Calculated properties

harmonic transition-state theory on r2SCAN+rVV10//rev-vdW-DF2 run on reaction Ru(PhEt)(chd)* → Ru(cyclo[C(CHCH3)CHCHCHCHCH])(chd)* + H* on Ru(0001) precovered with 7.5 CO per nm², 1.59 nm² cell, PhEt: ethylbenzene, chd: 1,3-cyclohexadiene (remark: the same calculation in rev-vdW-DF2 missed its lab check on clean surfaces' barriers; the barrier may be too high, as the path starts above the reactants' lowest state; may be too fast, as any rise to the separated fragments isn't counted) finished: 200 °C forward rate constant, log10(k/s⁻¹) = 8.3, 300 °C forward rate constant, log10(k/s⁻¹) = 9.2, 400 °C forward rate constant, log10(k/s⁻¹) = 9.8
harmonic transition-state theory on RPBE//rev-vdW-DF2 run on elementary step CCHCHCHCC* + O* → CCCHCHCC* + OH* on Rh(100) finished: log10 k_fwd (s⁻¹ per site, unit coverages) at 200 °C = -2.1, log10 k_fwd (s⁻¹ per site, unit coverages) at 300 °C = 0.5, log10 k_fwd (s⁻¹ per site, unit coverages) at 400 °C = 2.3, common logarithm of the rate constant of the back reaction in s⁻¹ per site, at 300 °C and unit coverages = 0.7